Computed values

crystal	symmetry	theory	result
Co4ZnGa5	P4/mmm	r2SCAN	real part of the relative permittivity at 633 nm 1.8; optical dielectric constant (imaginary part, 633 nm) 23
CdMgO₄Pb	Imma, No. 74	r2SCAN	electron DOS mass mde 0.23 m_0; effective density of states in the conduction band at 300 K 2.8e+18 cm⁻³; energy distance from the lowest conduction band to the next 2.31 eV; effective hole mass 4.5 m_0; hole DOS effective mass 10 m_0; NV (300 K) 8.1e+20 cm⁻³